Calculated properties

compound, case, functional, remark, result
H* on Ru(10-15) at an acac* precoverage of 1.8 nm⁻², "1.69 nm² cell, acac: acetylacetonate", rev-vdW-DF2, this method missed its lab check on clean surfaces, formation energy (against H2(g)) -0.62 eV
an adatom of O on free-standing monolayer GaS, -, HSE06, the same atoms are lower as another defect; such values missed their lab check, transition level above valence band (0/-1) 3.42 eV; transition level below conduction band (0/-1) -0.18 eV; transition level relative to the vacuum level (0/-1) -3.35 eV
gaseous AsI3, name: arsenic triiodide, ωB97M-V//ωB97X-D3(BJ), -, change in the cation's energy on relaxing from the neutral's geometry -0.29 eV; change in the anion's energy on relaxing from the neutral's geometry -0.94 eV
gaseous InMe2F⁻, "doublet, anion of: fluorodimethylindium", ωB97X-D3(BJ), -, In-C distance (center to ligand) 2.219 Å; In-F distance 2.068 Å; C-In-C angle 113 degrees; C-In-F angle 103 degrees
amorphous In-Ga-Zn oxide (In:Ga:Zn = 2:2:1), "O atom (neighbours Ga at 1.84 Å (which has 4 O), Ga at 1.88 Å (4 O), In at 2.14 Å (6 O)), defect-free, quenched sample 8", r2SCAN ΔSCF, not checked against measurements; a learned potential made the glass, core-level O 1s binding-energy shift (relative to its element's mean in the defect-free film) 0.86 eV
loss of Cl⁻ from TiClBr₃ on gas-phase electron attachment to leave neutral TiBr₃, -, ωB97M-V//ωB97X-D3(BJ), "not checked against measurements; unsure, as CCSD(T) disagrees", thermochemical threshold energy at 0 K 0.01 eV
HfO₂:Zn (9.38 cat%) in the monoclinic P21/c phase with compensating V_O on 4.69% of sites, "fully relaxed, single Hf₂₉Zn₃O₆₁ SQS", GGA-PBEsol, -, mean static permittivity (at fixed strain) 17.9; lowest principal static permittivity (at fixed strain) 15.7; middle principal static permittivity (at fixed strain) 18.9; highest principal static permittivity (at fixed strain) 19.1
"HfO₂:Sr (Pca2₁, 6.25% cation-site substitution, 3.12% of O sites vacant for charge balance)", "fully relaxed, single Hf₃₀Sr₂O₆₂ SQS", r2SCAN+rVV10, -, volume per cation site 33.62 Å³; mean polar displacement of the anions from their fluorite sites 0.279 Å